Simulation summary

Formula  Space group  Method  Remark  Energy of mixing from BaTiO3 and SrTiO3 in the P4mm structure [meV/atom]
BST 50/50 (BaSrTi$_2$O$_6$)  I4mm, no. 107  MACE-MPA-0 (machine-learned potential)  doubtful: the cell and its end members may not have kept one structure  7.594